When the potassium thallium oxide KTlO in No. 166 is calculated with DFT-LDA, the lowest zone-center optical phonon frequency (negative if imaginary) is 31.71 cm⁻¹.